Task: estimate the HSE06 result for neutral Vac_Ba (14-fold site) in AlBa2SiP (space group P-1, triclinic) (30-atom supercell, elemental reference states) (remark: doubtful: it includes the strain energy of another functional's geometry).
Answer: E_f 4.36 eV